Calculated properties

Pt5Cu6Zn (space group Immm), neutral Pt vacancy (site 2 of 3), 36-atom cell by SOGGA (remark: doubtful: the average over energy may be far from the value at the Fermi level itself, and can even change the other way) => density of electronic states g(E) within roughly 0.4 eV on either side of the Fermi level 0.645 states/eV per atom
monoclinic MgCdZn4O6 (space group Pm), neutral oxygen vacancy (site 6 of 6), 24-atom cell, from the pure elements by MACE-MPA-0+D3(BJ) (machine-learned potential) => defect formation energy 3.7 eV
trigonal Al6As5Sb (space group P3m1) by r2SCAN => unit cell dimension a 4.074 Å, c lattice constant 19.97 Å
orthorhombic CoAsO4 (space group Pnc2), substitutional tin on the arsenic site, 1 in 4 by r2SCAN => total spin magnetic moment of the cell 1 μB, maximum local spin moment 0.593 μB